Simulation summary

compound  space group  theory  remark  energy of mixing from RuSi and RuHf in the Pm-3m structure [meV/atom]
Ru2HfSi  P4/mmm  DFT-r2SCAN  doubtful: the cell and its end members may not have kept one structure  -29.02